Ru(0001)/a-TiN/Ru(0001) sandwich with a roughly 10 Å melt-quenched TiN layer between hcp Ru electrodes, small samples, N = 3, lowest-energy one taken, film stack named from the bottom layer upward, close-packed directions parallel by r²SCAN (remark: a learned potential made the glass) => q_Bader(N), interlayer average -1.64 e, q_Bader(Ti), interlayer average 1.77 e